Simulation summary

1. CoNi12Li3 (P4/mmm): PBEsol average DOS within approximately ±0.4 eV of the Fermi level 1.239 states/eV per atom, electron spin polarization in an energy window around EF -46.69 %, GH 78.07 GPa, Young's modulus (Voigt–Reuss–Hill average) 202.6 GPa, elastic stiffness c11 226.0 GPa, elastic stiffness c12 139.5 GPa
2. Ti2FeIr2PdZnGa (I2_12_12_1), +2.4% [100] uniaxial strain: HSE06 average DOS within approximately ±0.4 eV of the Fermi level 0.349 states/eV per atom, electron spin polarization in an energy window around EF 7.94 %, highest spin magnetic moment among all atomic sites 2.702 μB
3. CaPd4O8 (R-3m), using the CaNi4O8 cell parameters: PBEsol average DOS within approximately ±0.4 eV of the Fermi level 0.826 states/eV per atom
4. Ba2Pd3Bi3 (Immm): r2SCAN average DOS within approximately ±0.4 eV of the Fermi level 0.346 states/eV per atom
5. Ba3FeSn2O9 (P-3m1), 2.5 GPa: PBEsol+SOC average DOS within approximately ±0.4 eV of the Fermi level 0.159 states/eV per atom, largest absolute orbital contribution to an atom's magnetic moment 0.013 μB
6. CrRh2Sn (I4/mmm): LDA average DOS within approximately ±0.4 eV of the Fermi level 0.601 states/eV per atom, highest spin magnetic moment among all atomic sites 2.359 μB
7. ZrScZn4 (P63mc), on the lattice of ScAgZn4: r2SCAN average DOS within approximately ±0.4 eV of the Fermi level 0.866 states/eV per atom, GH 65.66 GPa, Young's modulus (Voigt–Reuss–Hill average) 167.3 GPa, elastic stiffness c11 222.3 GPa, elastic stiffness c12 93.05 GPa, elastic stiffness c13 76.12 GPa
8. Nb8Co4SnSb3 (Cm), biaxial ε∥ = -2.4%, (100) plane: BEEF-vdW average DOS within approximately ±0.4 eV of the Fermi level 0.928 states/eV per atom
9. Pd3Te8 (R-3), +2.4% axial strain along [0001] at fixed cross-section: optB88-vdW average DOS within approximately ±0.4 eV of the Fermi level 0.551 states/eV per atom
10. FeCoSi (Pnma), at 10 GPa: PBEsol average DOS within approximately ±0.4 eV of the Fermi level 1.128 states/eV per atom, electron spin polarization in an energy window around EF -13.49 %, highest spin magnetic moment among all atomic sites 0.454 μB
11. ordered NiGeTe0.5Se0.5 (P2_1): LDA average DOS within approximately ±0.4 eV of the Fermi level 0.350 states/eV per atom
12. WMoRuCo5 (C2), -1.6% [010] uniaxial strain: r2SCAN+rVV10 average DOS within approximately ±0.4 eV of the Fermi level 0.838 states/eV per atom
13. YRu3AlSn (P6_3/mmc), biaxial ε∥ = +1.2%, (0001) plane: HSE06 average DOS within approximately ±0.4 eV of the Fermi level 0.628 states/eV per atom
14. TiNbCo2Cu (Cmmm): r2SCAN average DOS within approximately ±0.4 eV of the Fermi level 0.791 states/eV per atom, relative energy vs. Pmc21 ordering 5.284 meV atom⁻¹
15. Ti3GeN2 (P6_3/mmc), biaxial ε∥ = -1.5%, (11-20) plane: r2SCAN average DOS within approximately ±0.4 eV of the Fermi level 0.436 states/eV per atom, strain energy Es 7.188 meV atom⁻¹, average of the two in-plane principal stresses (tension taken as positive) -6.570 GPa
16. TlInCuCl2Br2 (I4mm): PBEsol average DOS within approximately ±0.4 eV of the Fermi level 0.426 states/eV per atom, relative energy vs. Cmcm ordering -0.693 meV atom⁻¹